{"compound": "gaseous MoO(NH2)", "system": "name: amidooxomolybdenum", "method": "ωB97M-V//ωB97X-D3(BJ)", "Mo 5s share of the extra electron's orbital in the relaxed anion [%]": 64, "Mo 4d share of the extra electron's orbital in the relaxed anion [%]": 25, "O 2p share of the extra electron's orbital in the relaxed anion [%]": 4, "share of the extra electron's orbital in the relaxed anion that lies outside the free atoms' occupied shells [%]": 6, "root-mean-square radius of the extra electron's orbital in the relaxed anion [Å]": 2.3}
{"compound": "gaseous Mo(CO)2(CNMe)", "system": "name: dicarbonyl(methyl isocyanide)molybdenum", "method": "ωB97M-V//ωB97X-D3(BJ)", "Mo 5s share of the extra electron's orbital in the relaxed anion [%]": 50, "C 2p share of the extra electron's orbital in the relaxed anion [%]": 9, "C 2s share of the extra electron's orbital in the relaxed anion [%]": 8, "Mo 4d share of the extra electron's orbital in the relaxed anion [%]": 7, "share of the extra electron's orbital in the relaxed anion that lies outside the free atoms' occupied shells [%]": 24, "root-mean-square radius of the extra electron's orbital in the relaxed anion [Å]": 2.4}
{"compound": "gaseous Mo(PH3)", "system": "name: (phosphine)molybdenum", "method": "ωB97M-V//ωB97X-D3(BJ)", "remark": "the ion is at best metastable", "Mo 5s share of the extra electron's orbital in the relaxed anion [%]": 82, "Mo 4d share of the extra electron's orbital in the relaxed anion [%]": 6, "share of the extra electron's orbital in the relaxed anion that lies outside the free atoms' occupied shells [%]": 8, "root-mean-square radius of the extra electron's orbital in the relaxed anion [Å]": 3.2}